Calculations on AlZnPdBa (11-20) [No. 160] (6.5 Å thin film) with DFT-r2SCAN yield a work function of 2.3 eV.

Calculations on the (1 1 0) surface of cesium hexafluorotitanate(IV) [No. 225] (12.7 Å thin film) with DFT-HSE06 yield a surface energy of 0.1 J/m2.

With DFT-r2SCAN, we obtain for AlAuCa (1 0 0) [No. 129] (15.0 Å thin film) a work function of 3.5 eV.

With DFT-HSE06, we obtain for Ga2Al2InP3As2 [No. 8] a mean distance from Al to its 4 nearest neighbours of 2.412 Å and a mean distance from Ga to its 4 nearest neighbours of 2.417 Å.

With r²SCAN+SOC, we obtain for Hf4VC5 [I4/mmm] a density of states within about 0.2 eV of the Fermi level of 0.279 states/eV per atom.

With HISS, we obtain for a neutral vacant iron site in epsilon carbide (Fe3C) (supercell size: 24 atoms) a density of states within about 0.4 eV of the Fermi level of 0.199 states/eV per atom, a spin polarisation near the Fermi level of -32.56 %, a net spin moment of the cell of 45.69 μB and a largest spin moment on one atom of 2.986 μB.

Measurements on undoped YCuO2 (phase not stated) find an optical gap of 3.5 eV. With r²SCAN+SOC, we obtain for Sn substituting for Y in delafossite YCuO2 [R-3m] (1 in 7) a calculated widest gap near the Fermi level of 1.224 eV and a calculated gap between filled and empty levels of 0.251 eV.

With rev-vdW-DF2, we obtain for a neutral vacant antimony site (site 2 of 2) in Al6PAs3Sb2 [No. 6] (24-atom supercell, elemental reference states) (remark: doubtful: it includes the strain energy of another functional's geometry) a defect formation energy of 2.8 eV.

With PET-MAD-S 1.6 (machine-learned potential), we obtain for Bi substituting for Sn in BaAu2SnS4 [C2221] (1 in 4) a substitution energy of 1.1 eV.

With vdW-DF3-opt2, we obtain for IrCa4 (0 0 1) [No. 141] (4.0 Å thin film) (remark: doubtful) a work function of 2.8 eV.

With DFT-PBEsol, we obtain for neutral antisite lanthanum on the tin sublattice in SnLa2Ge2 [No. 127] (30-atom supercell, elemental reference states) a defect formation energy of 0.4 eV.

Calculations on the (110) surface of ZrTiCoPd [P4mm] (6.3 Å film) with PET-OMat-S (machine-learned potential) yield a surface energy of 1.5 J/m2.

Calculations on AlHg2Cu5 [No. 69] with mBEEF yield a calculated band gap of 0.0 eV.

With DFT-HSE06, we obtain for Al3Ni2Pd (1 1 0) [No. 123] (6.2 Å thin film) a calculated band gap of 0.0 eV.

With PET-OMat-S (machine-learned potential), we obtain for In2Ti6N [No. 225] a lowest optical phonon at the zone centre (negative if imaginary) of 88.27 cm⁻¹.

With DFT-HSE06, we obtain for GaCoFe4 (1 1 0) [No. 123] (8.1 Å thin film) (remark: doubtful: it includes the strain energy of another functional's geometry) a surface energy of 1.8 J/m2.